First-principles data

Q: What does DFT (PBE) give for In2SbP (space group P-4m2)?
A: The energy of mixing from InP and InSb in the F-43m structure is 50.55 meV/atom.